Computed values

According to B2GP-PLYP-D3(BJ)//ωB97X-D3(BJ), the reaction MoO2Br(g) + e⁻ → MoOBr⁺(g) + O⁻(g) + e⁻ (remark: not checked against measurements) has a thermochemical onset at 0 K of 13.20 eV.

According to r2SCAN+rVV10 with PBEsol's Born charges and ε∞, TiO2 in the rutile structure with Ti partially replaced by In and Sb (1 and 1, respectively, in 8 formula units) (lowest arrangement found, stress-free, space group Cm, the ideal rutile cell's axes a ≤ b, single domain at 0 K and fixed strain) (remark: this method missed its lab check; the cell is polar, so this may be a frozen ferroelectric's response; undoped rutile TiO2 comes out much too soft) has a min. principal dielectric constant (static) of 55.1, an intermediate principal static dielectric constant of 108 and a largest principal static dielectric constant of 156.

According to r2SCAN with semicore states, an O atom (bonded to 2 In and 1 Ga at 1.86 to 2.16 Å) in amorphous InGaZnO4 with a low mass density of 5.24 g cm⁻³ (defect-free, quenched sample 7) (remark: such values missed their lab check; a learned potential made the glass) has a ¹⁷O quadrupolar coupling constant C_Q of 5.72 MHz.

At the LAK ΔSCF on r2SCAN geometries level, an N atom (bonded to 1 N at 1.34 Å and 3 Ti at 1.95 to 2.03 Å; 2.7 Å from the defect's centre; in the electrode's outer plane) at interstitial O (2.3 Å into the electrode from the electrode's outer plane) in a stack of TiN(001)/a-HfO2/TiN(001) stack with 5.2 extra O atoms per nm² (remark: atoms' shifts narrowly missed their lab check; one small model of the interface; the stack has a lower, rebuilt form; includes a wider rearrangement of the stack) shows a Fermi-level-referenced N 1s binding energy (calibrated with one measured line) of 397.26 eV and a N 1s CLS vs. the average BE in the defect-free electrode interior of 0.02 eV.